Computed values

La1 Mg2 Pd2 (space group I4/mmm) by PET-OMat-S (machine-learned potential) -> bulk modulus B0 68 GPa